First-principles data

ordinary oxygen site in the vicinity of the interface of amorphous HfO2 on amorphous InGa3Zn2O8, 0.1 Å into the amorphous HfO2 from interface 2, total charge +1, reaction: O-H → H on another O, sought towards the channel's middle; r2SCAN + transition-state theory with a kT/h prefactor (remark: one path at one site in one model; not checked against measurements); log10 of the zero-point-corrected reverse rate per second (at 125 °C) 7.4; log10 of the zero-point-corrected reverse rate per second (at 400 °C) 9.9
reaction Mo((CH3)3CNH)(NH2)* + H* → Mo(NH2)* + (CH3)3CNH2* on Mo/N-terminated β-Mo2N(001); harmonic transition-state theory on RPBE//rev-vdW-DF2 (remark: only an estimate, as no saddle converged); log10 of the backward rate constant in s⁻¹ (300 °C, per site at unit coverages) 7.0
InGaZnO4 quenched into the amorphous state at 270 K ps⁻¹, O atom (bonded to 1 In, 1 Ga and 1 Zn; to 1 In, 2 Ga and 1 Zn without the defect; 3.14 Å from the defect) at an O vacancy (charge +2; the missing O was bonded to 1 In and 2 Zn; nearest metals Zn at 1.9 Å, Zn at 2.3 Å, In at 2.4 Å, Zn at 3.3 Å and In at 3.3 Å); DFT (r2SCAN) (remark: such values missed their lab check; a learned potential made the glass); quadrupole coupling C_Q of ¹⁷O 3.06 MHz; field-gradient asymmetry η 0.34
aqueous cleavage of the Sn-O bond of Sn(OH)3-OZn(OH)(H2O)2 (a cluster model of an oxide of In, Ga, Zn or Sn, such as IGZO or ITO) by H2O2 (keeping its O-O bond), plus 3 explicit H2O, etchant conc. 1 M, route beginning with attachment of the incoming group to the metal; ωB97M-V/C-PCM//B3LYP-D4 (remark: this method missed its lab check; another path, with a much lower barrier, may be taken instead; the metal has fewer neighbors than in many solids, so may react far more easily than its film; the metal may hold too few waters; ωB97M-V's barriers on metals are below measured ones; forms with a further bridge, which can be much lower, were left out); Gibbs energy barrier at 25 °C (largest rise from the reactants or any minimum reached first) 69.8 kJ/mol; log10 of the Eyring rate per bond in s⁻¹ (25 °C, 1 mol/L of etchant) 0.6
layered hexagonal (held flat) ZnO with Cd on 4.17% of the cation sites, stress-free, one quasi-random Zn46Cd2O48 cell; r2SCAN+rVV10 (remark: not checked against measurements); lattice constant a 3.429 Å; lattice constant c 4.464 Å
bare Ru(0001), O atom (in C4H11OSi; bonded to C and Si) of reacted SiMe3(OEt) (split into C4H11OSi (on Ru) and CH3 (on Ru)), coverage 0.99 per nm²; RPBE ΔSCF on r2SCAN+rVV10 geometries (remark: its lab check passed, but had no case like this; other products may be lower); core-level O 1s binding energy (from the Fermi level, calibrated to one measured line) 531.26 eV
LaAg2 (Imma), r2SCAN structure, axes a < b < c; LAK + Boltzmann transport with a constant mean free path (remark: not checked against measurements); transverse orbital magnetoresistance Δρ/ρ (averaged over three axes, with field times mean free path at 100 T nm) 2.6 %; transverse orbital magnetoresistance Δρ/ρ (averaged over three axes, with field times mean free path at 1000 T nm) 67 %; longitudinal orbital magnetoresistance Δρ/ρ (averaged over three axes, with field times mean free path at 100 T nm) 0.90 %; longitudinal orbital magnetoresistance Δρ/ρ (averaged over three axes, with field times mean free path at 1000 T nm) 19 %
wurtzite ZnO (P63mc), Li on Zn's site next to S on O's site, charge -1, atom: S with 3 Zn at 2.22 to 2.23 Å and 1 Li at 2.27 Å, part of the defect; PBEsol ΔSCF on r2SCAN geometries (remark: such values missed their lab check, which had only other elements); core-level S 2p binding-energy shift (relative to S on O's site at charge 0) -0.85 eV
α-gallium mononitride, Pt(Ga) defect, net magnetization 2 μB (q = +1), 3 μB (q = 0); HISS; mass-weighted displacement ΔQ between the charge states (+1/0) 1.61 amu^½ Å; largest displacement of an atom between the charge states (+1/0) 0.18 Å
isolated neutral C–Rb atom pair, lowest-energy electronic solution found, vs. two non-interacting atoms; scalar-relativistic r2SCAN (remark: not checked against measurements); interaction energy (0.4 Å apart) 934.0 eV; interaction energy (0.45 Å apart) 676.8 eV; interaction energy (0.5 Å apart) 503.1 eV; interaction energy (0.6 Å apart) 297.4 eV; interaction energy (0.7 Å apart) 185.6 eV; interaction energy (0.8 Å apart) 116.3 eV
gas-phase reaction e + CHCl2Br → CCl2Br + H⁺ + 2e; r2SCAN-D4//ωB97X-D3(BJ); thermochemical threshold energy at 0 K 17.30 eV
Al(C2H5)I2(ads) on Al3Ti(110) with Al termination; optB88-vdW//rev-vdW-DF2 (remark: the same calculation in rev-vdW-DF2 missed its lab check); adsorption energy (negative if bound) -2.06 eV; formation energy (against Al(s), CH4(g), HI(g) and H2(g)) -2.82 eV